Computed values

crystal & case & functional & remark & relaxation volume at charge -2, Fermi level at the top of the valence band [Å^3] & relaxation volume ΔV_rel of the -2 charge state, Fermi energy at the conduction band edge [Å^3] & lower bound over defect orientations of the formation energy change per unit tensile biaxial strain in the (001) plane, charge -2, Fermi level at VBM [meV/%] & biaxial strain coefficient of the defect formation energy ((001) plane, tensile positive), highest value over all orientations, charge state -2, Fermi energy at the valence-band edge [meV/%] & lowest slope of formation energy vs. tensile strain among defect orientations, uniaxial stress along [110], charge -2, Fermi level at the valence band maximum [meV/%] & upper limit over orientations of the formation energy vs. tensile strain slope, uniaxial stress along [110], charge -2, Fermi energy at the valence band edge [meV/%] \\
\hline
magnesia & Li_Mg-Na_Mg, lowest-energy configuration for each charge state & HSEsol & the pair may not be bound; not checked against measurements & 7.1 & -13.2 & -113 & -104 & -57 & -48 \\